Computed values

When Ba2Zn4Al3Sn in P-4m2 is calculated with r2SCAN, the interband ε2 (3 eV) is 14 and the interband ε2 (5 eV) is 5.0.